{"formula": "CH4/MoSi2(10-11) (hexagonal phase, Si termination)", "xc": "rev-vdW-DF2", "ΔE_ZPE upon adsorption [eV]": 0.02, "Bader net charge Q_ads [e]": -0.02, "ΔΦ_ads at an area of 1.07 nm² per adsorbate [eV]": -0.04, "highest harmonic wavenumber of the adsorbate [1/cm]": 3053}
{"formula": "Si2H6 surface species on a CoSi2(111) slab with silicon termination", "xc": "rev-vdW-DF2", "remark": "an adsorbed state has a lower form, perhaps behind a barrier", "ΔE_ZPE upon adsorption [eV]": 0.02, "Bader net charge Q_ads [e]": -0.04, "ΔΦ_ads at an area of 1.12 nm² per adsorbate [eV]": -0.03, "highest harmonic wavenumber of the adsorbate [1/cm]": 2152}
{"formula": "surface-bound SiHF3 on IrSi (011) in the b < a < c axis setting, Si-terminated", "xc": "rev-vdW-DF2", "ΔE_ZPE upon adsorption [eV]": 0.01, "Bader net charge Q_ads [e]": -0.05, "ΔΦ_ads at an area of 1.57 nm² per adsorbate [eV]": 0.14, "highest harmonic wavenumber of the adsorbate [1/cm]": 2263}
{"formula": "Al(CH3)2F surface species on an Al3Ti(110) slab with aluminum termination", "xc": "rev-vdW-DF2", "remark": "some starts fell apart, so it may be short-lived", "ΔE_ZPE upon adsorption [eV]": 0, "Bader net charge Q_ads [e]": -1.10, "ΔΦ_ads at an area of 1.4 nm² per adsorbate [eV]": 0.01, "highest harmonic wavenumber of the adsorbate [1/cm]": 2995}
{"formula": "CH3NCH2 adsorbed on Al-terminated Al3Ta(110)", "xc": "rev-vdW-DF2", "ΔE_ZPE upon adsorption [eV]": 0.05, "Bader net charge Q_ads [e]": -1.43, "ΔΦ_ads at an area of 1.4 nm² per adsorbate [eV]": -0.22, "highest harmonic wavenumber of the adsorbate [1/cm]": 2990}
{"formula": "SiH2I2 adsorbed on Si-terminated TiSi(210) (axes b < c < a)", "xc": "rev-vdW-DF2", "remark": "some starts fell apart, so it may be short-lived", "ΔE_ZPE upon adsorption [eV]": -0.02, "Bader net charge Q_ads [e]": -0.86, "ΔΦ_ads at an area of 0.97 nm² per adsorbate [eV]": 0.17, "highest harmonic wavenumber of the adsorbate [1/cm]": 2129}
{"formula": "cyclo[C(CH2CH3)(SiH3)CHCHCHCH] adsorbed on Ni/Si-terminated NiSi(010) (axes b < a < c)", "xc": "rev-vdW-DF2", "ΔE_ZPE upon adsorption [eV]": -0.01, "Bader net charge Q_ads [e]": -1.25, "ΔΦ_ads at an area of 1.16 nm² per adsorbate [eV]": -0.78, "highest harmonic wavenumber of the adsorbate [1/cm]": 3101}
{"formula": "CH4 adsorbed on Si-terminated HfSi(210) (axes b < c < a)", "xc": "rev-vdW-DF2", "ΔE_ZPE upon adsorption [eV]": 0.04, "Bader net charge Q_ads [e]": -0.03, "ΔΦ_ads at an area of 1.07 nm² per adsorbate [eV]": -0.35, "highest harmonic wavenumber of the adsorbate [1/cm]": 3079}
{"formula": "SiF3N(CH3)2 surface species on a TaSi2(10-12) slab with silicon termination", "xc": "rev-vdW-DF2", "ΔE_ZPE upon adsorption [eV]": 0.03, "Bader net charge Q_ads [e]": 0.00, "ΔΦ_ads at an area of 1.53 nm² per adsorbate [eV]": -0.50, "highest harmonic wavenumber of the adsorbate [1/cm]": 3022}
{"formula": "SiO on Si-terminated RhSi(011) (MnP prototype, axes b < a < c)", "xc": "rev-vdW-DF2", "ΔE_ZPE upon adsorption [eV]": 0.05, "Bader net charge Q_ads [e]": -0.36, "ΔΦ_ads at an area of 1.58 nm² per adsorbate [eV]": 0.08, "highest harmonic wavenumber of the adsorbate [1/cm]": 725}
{"formula": "RhCp(CO)2 adsorbed on Rh(111)", "xc": "rev-vdW-DF2", "ΔE_ZPE upon adsorption [eV]": -0.02, "Bader net charge Q_ads [e]": -0.07, "ΔΦ_ads at an area of 1.57 nm² per adsorbate [eV]": -0.61, "highest harmonic wavenumber of the adsorbate [1/cm]": 3162}
{"formula": "SiHCl3 adsorbed on Si-terminated C54-TiSi2(111)", "xc": "rev-vdW-DF2", "remark": "an adsorbed state has a lower form, perhaps behind a barrier; a pose with a barely broken bond is lower; some starts fell apart, so it may be short-lived", "ΔE_ZPE upon adsorption [eV]": 0.02, "Bader net charge Q_ads [e]": -0.05, "ΔΦ_ads at an area of 1.36 nm² per adsorbate [eV]": -0.27, "highest harmonic wavenumber of the adsorbate [1/cm]": 2233}
{"formula": "Ru(CH2CHCHCH2)(PhEt) adsorbed on Ru(0001)", "case": "PhEt: ethylbenzene", "xc": "rev-vdW-DF2", "ΔE_ZPE upon adsorption [eV]": -0.15, "Bader net charge Q_ads [e]": -0.37, "ΔΦ_ads at an area of 1.59 nm² per adsorbate [eV]": -1.17, "highest harmonic wavenumber of the adsorbate [1/cm]": 3087}
{"formula": "CH3CN on the Al/Ni-terminated (110) surface of NiAl", "xc": "rev-vdW-DF2", "ΔE_ZPE upon adsorption [eV]": 0.02, "Bader net charge Q_ads [e]": -1.48, "ΔΦ_ads at an area of 0.94 nm² per adsorbate [eV]": -0.45, "highest harmonic wavenumber of the adsorbate [1/cm]": 3023}
{"formula": "SiI4 surface species on a NiSi2(111) slab with silicon termination", "xc": "rev-vdW-DF2", "remark": "an adsorbate has partly split", "ΔE_ZPE upon adsorption [eV]": -0.02, "Bader net charge Q_ads [e]": -0.69, "ΔΦ_ads at an area of 1.15 nm² per adsorbate [eV]": 0.31, "highest harmonic wavenumber of the adsorbate [1/cm]": 311}
{"formula": "Al(N(CH3)2)(CH3)2 adsorbed on Mo(321)", "xc": "rev-vdW-DF2", "remark": "some starts fell apart, so it may be short-lived", "ΔE_ZPE upon adsorption [eV]": 0, "Bader net charge Q_ads [e]": -0.27, "ΔΦ_ads at an area of 1.11 nm² per adsorbate [eV]": -0.55, "highest harmonic wavenumber of the adsorbate [1/cm]": 2989}